Compound & Case & Method & Remark & C_Q (e²qQ/h) of ⁷¹Ga [MHz] \\
\hline
non-crystalline Ga-Zn oxide of metal composition Ga:Zn = 5:1 & Ga atom (bonded to 4 O; 2.58 Å from the defect) at an O vacancy (charge 0; the missing O was bonded to 3 Ga; nearest metals Ga at 1.2 Å, Ga at 1.7 Å, Ga at 2.6 Å, Ga at 3.1 Å and Ga at 3.1 Å) & LAK on r2SCAN geometries & such values missed their lab check; a learned potential made the glass; includes a lasting rearrangement of the glass & -25.3 \\